Computed values

compound & symmetry & case & functional & remark & result \\
\hline
zirconium nitride & Fm$\bar{3}$m & stretched along [111], otherwise unconstrained & DFT-r2SCAN & past the first instability in r2SCAN & transverse strain (perpendicular to the load and to [1-10], at 35% tensile strain) -4.2 %; transverse strain (perpendicular to the load and to [1-10], at 37.5% tensile strain) -4.1 %; transverse strain (perpendicular to the load and to [1-10], at 40% tensile strain) -4.1 %; transverse strain (perpendicular to the load and to [1-10], at 42.5% tensile strain) -4.2 %; transverse strain (perpendicular to the load and to [1-10], at 45% tensile strain) -4.2 %; transverse strain (perpendicular to the load and to [1-10], at 47.5% tensile strain) -4.4 % \\
molybdenum & Im$\bar{3}$m & ordered alloy with In on 1 of 16 Mo sites, Mo$_{15}$In (Pm-3m), neutral cell, [100] uniaxial tension with lateral and shear stresses relaxed & DFT-r2SCAN & - & transverse strain (along [010], at 1% tensile strain) -0.3 %; transverse strain (along [010], at 2.5% tensile strain) -0.7 %; transverse strain (along [010], at 5% tensile strain) -1.4 %; transverse strain (along [010], at 7.5% tensile strain) -2.1 %; transverse strain (along [010], at 10% tensile strain) -2.8 %; transverse strain (along [010], at 11.2% tensile strain) -3.3 % \\
AlN & F-43m & in tension along [100], other stresses relaxed & DFT-r2SCAN & past the first instability in r2SCAN & transverse strain (perpendicular to the load and to [010], at 52.5% tensile strain) -3.2 % \\
germanium telluride & R3m & polar rhombohedral structure, in compression along [2-1-10], other stresses relaxed & DFT-r2SCAN & - & transverse strain (along [01-10], at 12% compressive strain) 8.1 % \\
palladium silicide & P$\bar{6}$2m & Fe$_2$P prototype, [0001] tensile loading, all other stresses zero & DFT-r2SCAN & past the first instability in r2SCAN & transverse strain (along [2-1-10], at 27.5% tensile strain) -6.7 %; transverse strain (along [2-1-10], at 30% tensile strain) -7.0 %; transverse strain (along [2-1-10], at 32.5% tensile strain) -7.3 %; transverse strain (along [2-1-10], at 35% tensile strain) -7.6 %; transverse strain (along [2-1-10], at 37.5% tensile strain) -7.9 %; transverse strain (along [2-1-10], at 40% tensile strain) -8.1 % \\
W & Im-3m & ordered alloy with Zr on 1 of 16 W sites, neutral W15Zr cell of symmetry Pm-3m, in tension along [100], other stresses relaxed & DFT-r2SCAN & - & transverse strain (perpendicular to the load and to [010], at 15% tensile strain) -4.2 %; transverse strain (perpendicular to the load and to [010], at 17.5% tensile strain) -5.1 %; transverse strain (perpendicular to the load and to [010], at 20% tensile strain) -5.9 % \\
nickel germanide & Pnma & isostructural with MnP, axes chosen so that b < a < c, pulled parallel to [100], only the axial stress nonzero & DFT-r2SCAN & - & transverse strain (perpendicular to the load and to [010], at 15% tensile strain) 0.0 %; transverse strain (perpendicular to the load and to [010], at 17.5% tensile strain) -0.3 %; transverse strain (perpendicular to the load and to [010], at 20% tensile strain) -0.5 %; transverse strain (perpendicular to the load and to [010], at 22.5% tensile strain) -0.9 %; transverse strain (perpendicular to the load and to [010], at 24% tensile strain) -1.2 %; transverse strain (perpendicular to the load and to [010], at 25% tensile strain) -1.4 % \\
tungsten carbide & P$\bar{6}$m2 & WC prototype, [0001] tensile loading, all other stresses zero & DFT-r2SCAN & past the first instability in r2SCAN & transverse strain (along [2-1-10], at 30% tensile strain) -4.3 %; transverse strain (along [2-1-10], at 32.5% tensile strain) -4.7 %; transverse strain (along [2-1-10], at 35% tensile strain) -5.1 % \\
cobalt aluminide & Pm$\bar{3}$m & compressive loading in the [111] direction, uniaxial stress state & DFT-r2SCAN & past the first instability in r2SCAN & transverse strain (along [1-10], at 30% compressive strain) 7.2 % \\
SiO2 & P41212 & α-cristobalite structure, in tension along [110], other stresses relaxed & DFT-r2SCAN & - & transverse strain (along [001], at 1% tensile strain) 0.2 %; transverse strain (along [001], at 2.5% tensile strain) 0.5 %; transverse strain (along [001], at 5% tensile strain) 1.1 % \\
titanium dioxide & I4$_1$/amd & anatase, [100] tension, other stress components zero & DFT-r2SCAN & past the first instability in r2SCAN & transverse strain (along [010], at 5% tensile strain) -1.0 %; transverse strain (along [010], at 7.5% tensile strain) -1.4 %; transverse strain (along [010], at 10% tensile strain) -1.8 %; transverse strain (along [010], at 12.5% tensile strain) -2.1 %; transverse strain (along [010], at 15% tensile strain) -2.4 %; transverse strain (along [010], at 17.5% tensile strain) -2.6 % \\
NiAl & Pm-3m & in tension along [210], other stresses relaxed & DFT-r2SCAN & - & transverse strain (perpendicular to the load and to [001], at 1% tensile strain) -0.1 %; transverse strain (perpendicular to the load and to [001], at 2.5% tensile strain) -0.4 %; transverse strain (perpendicular to the load and to [001], at 5% tensile strain) -0.9 %; transverse strain (perpendicular to the load and to [001], at 7.5% tensile strain) -1.5 %; transverse strain (perpendicular to the load and to [001], at 10% tensile strain) -2.1 %; transverse strain (perpendicular to the load and to [001], at 12.5% tensile strain) -2.8 % \\